Calculated properties

crystal, system, method, remark, harmonic frequency [cm^-1]
OH-terminated amorphous SiO2 (4.1 OH nm⁻²), "band of the O-H stretch of weakly hydrogen-bonded OH bonded to Hf and Si (one mode per cell) at the reacting site after the step O-H* + O-Hf(OMe)3* → (O)2Hf(OMe)2* + MeOH (earlier: Hf(OMe)4 monomer binds at O-H and loses OMe as MeOH), simulation cell of 1.5 nm²", rev-vdW-DF2, "such values missed their lab check in r2SCAN+rVV10; one small patch, and a learned potential made the glass; the product may have lower forms", 3589